Calculated properties

MoReGaC [P-3m1] by r2SCAN => formation energy 0.1 eV/atom
Rh6Ru2Cr [No. 12] by HSE06 => formation energy 0.1 eV/atom
SnClI3 [No. 186] by rev-vdW-DF2 => formation energy -0.7 eV/atom
Cr2Re3 [No. 123] by SCAN (remark: doubtful: it includes the strain energy of another functional's geometry) => formation energy 0.0 eV/atom